First-principles data

We ran r²SCAN+rVV10 on Na2SrHgSb2 in Pmc21 and found that its effective mass of holes in the a direction is 0.12 m₀, its hole effective mass along the c axis is 0.96 m₀ and its hole effective mass along b is 16 m₀. When TaScCa2O6 in No. 11 is calculated with r²SCAN, the hole effective mass along b is 0.56 m₀, the hole effective mass along a direction 19° from [10−1] is 3.3 m₀ and the hole effective mass along a direction 21° from [101] is 11 m₀. When TiCs2Te2Se in No. 2 is calculated with r²SCAN+rVV10, the hole effective mass along a direction 11° from [11−1] is 1.8 m₀, the hole effective mass along a direction 12° from [011] is 3.4 m₀ and the mh at 27° to the (100) plane normal is 4.8 m₀. We ran r²SCAN+rVV10 on BaV2O2F8 in P-1 and found that its hole effective mass along a direction 15° from [110] is 4.4 m₀, its hole effective mass along a direction 11° from [1−1−1] is 15 m₀ and its hole effective mass along a direction 19° from [101] is 22 m₀. We ran r²SCAN on MnZn4S5 in No. 8 and found that its mh* (19° from c) is 2.1 m₀, its mh at 19° to the (100) plane normal is 2.4 m₀ and its hole effective mass along b is 7.1 m₀. When AuRbCsAs in No. 40 is calculated with r²SCAN+rVV10, the hole effective mass along the c axis is 1.3 m₀, the effective mass of holes in the a direction is 2.7 m₀ and the hole effective mass along b is 2.8 m₀. When Ir2NbScSb2 in No. 31 is calculated with r²SCAN, the effective mass of holes in the a direction is 0.33 m₀ and the hole effective mass along the c axis is 0.77 m₀. We ran r²SCAN on CuBiAgF6 in No. 15 and found that its hole effective mass along b is 4.2 m₀, its hole effective mass along a direction 12° from [10−1] is 6.7 m₀ and its hole effective mass along a direction 13° from [101] is 17 m₀. We ran r²SCAN on Na3Mg2NpO6 in C2/m and found that its hole effective mass along b is 19 m₀, its mh* (4° from c) is 38 m₀ and its mh at 4° to the (100) plane normal is 40 m₀. We ran r²SCAN+U on CuFe3P4O16 in No. 6 and found that its hole effective mass along b is 5.0 m₀ and its hole effective mass along the c axis is 5.3 m₀. When Ag2CdPdCl6 in P1 is calculated with r²SCAN+rVV10, the hole effective mass along a direction 16° from [1−10] is 1.9 m₀, the m* of holes at 14° from the normal to (001) is 8.1 m₀ and the hole effective mass along a direction 11° from [110] is 10 m₀. When CdAg2SBr2 in No. 36 is calculated with r²SCAN+rVV10, the effective mass of holes in the a direction is 0.64 m₀, the hole effective mass along b is 3.1 m₀ and the hole effective mass along the c axis is 4.0 m₀.